Computed values

m-HfO2(-111) with surface chlorine in both bridging (6.9 nm⁻²) and terminal (2.3 nm⁻²) positions, reaction Cl* + aniline → NHPh* + HCl, surface cell area 1.31 nm², p = 10 Pa / transition-state theory on optB88-vdW//r²SCAN+rVV10 (remark: not checked against measurements; includes the strain of a crowded layer) / log10 k in s⁻¹ for the product desorption step at 250 °C 12.9
methylated a-SiO2 representing SiOCH, with surface densities of 2.8 nm⁻² for Si-CH3 and 1.4 nm⁻² for OH, reaction C2H3O2* + N2H4 → AcOH + NHNH2* at a full inhibitor layer of acetic acid (bound by AcOH + OH* → C2H3O2* + H2O; 0.7 per nm²), surface cell area 1.45 nm², p = 10 Pa / transition-state theory on optB88-vdW//r²SCAN+rVV10 (remark: r2SCAN+rVV10 missed its lab check on layers' densities and losses; one patch of a glass that a learned potential made; the slab may have a lower form) / log10 k in s⁻¹ for the product desorption step at 250 °C 13.0